{"formula": "C₄Cl₃CoO₄Ge", "sg": "R3", "xc": "HSE06+D3(BJ)", "calculated band gap [eV]": 4.6}
{"formula": "Chevrel-phase Mo₃Te₄", "case": "uniaxially strained by +2% along [0001]", "xc": "HSE06 hybrid DFT", "calculated band gap [eV]": 0.0, "experimental value": "unstrained Mo3Te4 (hR15, R-3): band gap = 0 eV (a metal, no gap)"}
{"formula": "NaAg2AlF6", "sg": "Fm-3m", "case": "at 3 GPa", "xc": "DFT-LDA", "calculated band gap [eV]": 1.9}
{"formula": "Na₄TeO₅", "sg": "I4", "case": "+1% equibiaxial strain in (110)", "xc": "optB88-vdW", "calculated band gap [eV]": 1.9}